Computed values

vacant arsenic site near the boundary between the Al2O3 overlayer and indium-terminated InAs(001), 8.2 Å into the InAs from interface 2, the lower cation-terminated (001) face of InAs against Al2O3, at a site bonded to 4 In by DFT-HSE06 (remark: one site in one model; one charge is only metastable; this method missed its lab check) => thermodynamic charge-state transition energy (+1/0) from the valence band top of InAs 0.74 eV, thermodynamic transition level (+1/0), energy below the conduction band edge of InAs -0.49 eV, (+1/0) charge transition level above the VBM of amorphous Al2O3 2.54 eV, (+1/0) charge transition level below the CBM of amorphous Al2O3 2.90 eV, thermodynamic charge-state transition energy (+1/-1) from the valence band top of InAs 0.63 eV, thermodynamic transition level (+1/-1), energy below the conduction band edge of InAs -0.39 eV
an As vacancy near the interface of HfO2 on In-terminated InAs(001), 8.1 Å into the InAs from interface 1, the upper cation-terminated (001) face of InAs against HfO2, at a site bonded to 4 In by DFT-r2SCAN (remark: one site in one model; one charge is only metastable; the same calculation in HSE06 missed its lab check) => thermodynamic charge-state transition energy (+3/+2) from the valence band top of InAs 0.07 eV, thermodynamic charge-state transition energy (+3/+1) from the valence band top of InAs -0.18 eV, thermodynamic charge-state transition energy (+2/+1) from the valence band top of InAs -0.43 eV, thermodynamic charge-state transition energy (+1/0) from the valence band top of InAs 0.49 eV, thermodynamic charge-state transition energy (+1/-1) from the valence band top of InAs 0.42 eV, thermodynamic charge-state transition energy (0/-1) from the valence band top of InAs 0.36 eV